Calculated properties

DyTm$_{3}$O$_{6}$ (Ibca), Vac$_\text{O}^{0}$ defect by r²SCAN (remark: 4f moments left out) → change of the net moment by a vacancy 0.00 μB